First-principles data

1. CTe5V4 in C2/m, #12: r2SCAN+rVV10 vanadium 3d occupation number per atom 3.9, mean energy of the filled vanadium 3d states measured from the Fermi level -2.22 eV, carbon 2p occupation number per atom 3.4, mean energy of the filled carbon 2p states measured from the Fermi level -4.25 eV, tellurium 5s occupation number per atom 1.8, mean energy of the filled tellurium 5s states measured from the Fermi level -11.47 eV
2. Cs2IrO6Pd in P-3m1, #164: r2SCAN shifted to the HSE06 gap calculated excess of the optical onset over the energy gap 0.08 eV, photon energy at which the direct absorption coefficient reaches 10 μm⁻¹ 2.22 eV, direct absorption coefficient at 589 nm 0.00 per μm, η_max of an ideal 0.5 μm thick solar cell (direct transitions only) 14.1 %